Computed values

| crystal | space group | theory | energy relative to the Pnma phase [meV atom⁻¹] |
|---|---|---|---|
| Hf1 Si1 | F-43m | PET-OMat-S (machine-learned potential) | 1315 |